Calculated properties

elemental silicon (Si), Ca interstitial, charge +1, spin 1/2, about C3v symmetry, nucleus: Si with 4 Si at 2.36 Å, 7.07 Å from the atom with the most spin, mean of 3 alike
functional: PBEsol on HSE06 geometries
remark: probably depends on the cell's size
net spin on the atom (in its Voronoi cell): 0.003 electrons